Calculated properties

DD-PBE0 on HSE06 geometries predicts that the (W(Hf)–Va(Hf)) defect complex in ordered Hf0.5Zr0.5O2 (Pc) (polar orthorhombic phase, Hf and Zr in alternate (001) planes, charge -3, spin 1/2, about C1 symmetry, nucleus: Zr with 7 O at 2.04 to 2.27 Å, 3.49 Å from the atom with the most spin) (remark: not checked against measurements) has a ⁹¹Zr nuclear quadrupole coupling constant (NQCC) of 22.7 MHz.